{"compound": "m-hafnium dioxide", "system": "N–N complex (N_O–N_O), charge -1, spin 1/2, on the O site with 4 Hf at a mean 2.20 Å and the O site with 4 Hf at a mean 2.20 Å, about Ci symmetry, nucleus: O with 4 Hf at 2.14 to 2.26 Å, 2.78 Å from the atom with the most spin, mean of 2 alike", "method": "PBEsol on HSE06 geometries", "remark": "this charge is never the stable one", "isotropic ¹⁷O hyperfine coupling a [MHz]": -3.29, "axial ¹⁷O hyperfine coupling b (A∥ = a + 2b) [MHz]": -3.14, "net spin on the atom (in its Voronoi cell) [electrons]": 0.020}
{"compound": "alpha-aluminium oxide", "system": "Al vacancy defect (Vac_Al), charge -2, spin 1/2, about C1 symmetry, nucleus: O with 4 Al at 1.84 to 1.98 Å, 2.62 Å from the atom with the most spin", "method": "PBEsol on HSE06 geometries", "isotropic ¹⁷O hyperfine coupling a [MHz]": 0.44, "axial ¹⁷O hyperfine coupling b (A∥ = a + 2b) [MHz]": -3.39, "quadrupole coupling eQVzz/h of ¹⁷O [MHz]": 1.93, "net spin on the atom (in its Voronoi cell) [electrons]": 0.019}
{"compound": "monoclinic zirconium oxide", "system": "vacancy–N complex (Vac_O–N_O), charge 0, spin 1/2, on the O site with 4 Zr at a mean 2.21 Å and the O site with 3 Zr at a mean 2.09 Å, about C1 symmetry, nucleus: O with 4 Zr at 2.17 to 2.29 Å, 6.12 Å from the atom with the most spin", "method": "r²SCAN on HSE06 geometries", "remark": "in a test radical the isotropic part was over 25% off the all-electron value", "isotropic ¹⁷O hyperfine coupling a [MHz]": -9.82, "axial ¹⁷O hyperfine coupling b (A∥ = a + 2b) [MHz]": -1.08}
{"compound": "low quartz (silicon dioxide)", "system": "vacancy–Zr complex (Vac_O–Zr_Si), charge -1, spin 1/2, about C1 symmetry, nucleus: O with 2 Si at 1.60 to 1.62 Å, 3.63 Å from the atom with the most spin", "method": "PBEsol on HSE06 geometries", "isotropic ¹⁷O hyperfine coupling a [MHz]": -9.70, "axial ¹⁷O hyperfine coupling b (A∥ = a + 2b) [MHz]": -0.67, "quadrupole coupling eQVzz/h of ¹⁷O [MHz]": -5.11, "net spin on the atom (in its Voronoi cell) [electrons]": 0.026}
{"compound": "zinc(II) oxide (ZnO)", "system": "vacancy–N complex (Vac_O–N_O), charge 0, spin 1/2, about Cs symmetry, nucleus: O with 4 Zn at 1.97 to 1.99 Å, 3.78 Å from the atom with the most spin", "method": "PBEsol on HSE06 geometries", "remark": "this charge is never the stable one", "isotropic ¹⁷O hyperfine coupling a [MHz]": -17.1, "axial ¹⁷O hyperfine coupling b (A∥ = a + 2b) [MHz]": -3.82, "quadrupole coupling eQVzz/h of ¹⁷O [MHz]": -0.65, "net spin on the atom (in its Voronoi cell) [electrons]": 0.027}
{"compound": "InGaZnO4", "space_group": "P2/m", "system": "vacancy of In, Ga and Zn ordered in rows, charge 0, spin 1/2, on the In site with 6 O at a mean 2.19 Å, about C1 symmetry, nucleus: O with 1 O at 1.31 Å and 1 In at 2.41 Å, part of the defect and with the most spin", "method": "PBEsol on HSE06 geometries", "remark": "the state is in doubt", "isotropic ¹⁷O hyperfine coupling a [MHz]": -23.2, "axial ¹⁷O hyperfine coupling b (A∥ = a + 2b) [MHz]": -78.0, "net spin on the atom (in its Voronoi cell) [electrons]": 0.461}
{"compound": "hafnon (hafnium orthosilicate)", "system": "H–vacancy complex (H_i–Vac_Hf), charge 0, spin 1/2, about C1 symmetry, nucleus: O with 1 Si at 1.61 Å and 2 Hf at 2.13 to 2.27 Å, 2.73 Å from the atom with the most spin", "method": "r²SCAN on HSE06 geometries", "remark": "this charge is never the stable one; in a test radical the isotropic part was over 25% off the all-electron value", "isotropic ¹⁷O hyperfine coupling a [MHz]": -3.37, "axial ¹⁷O hyperfine coupling b (A∥ = a + 2b) [MHz]": -6.71}
{"compound": "hafnium zirconate (HfZrO4)", "space_group": "Pc", "system": "vacancy–Al complex (Vac_O–Al_Hf), polar orthorhombic phase, Hf and Zr in alternate (001) planes, charge +2, spin 1/2, on the O site with 2 Hf and 2 Zr at a mean 2.19 Å, about C1 symmetry, nucleus: O with 2 Hf at 2.05 to 2.25 Å and 1 Zr at 2.10 Å, 2.62 Å from the atom with the most spin", "method": "DD-PBE0 on HSE06 geometries", "isotropic ¹⁷O hyperfine coupling a [MHz]": -15.1, "axial ¹⁷O hyperfine coupling b (A∥ = a + 2b) [MHz]": -11.8, "quadrupole coupling eQVzz/h of ¹⁷O [MHz]": 1.66, "net spin on the atom (in its Voronoi cell) [electrons]": 0.068}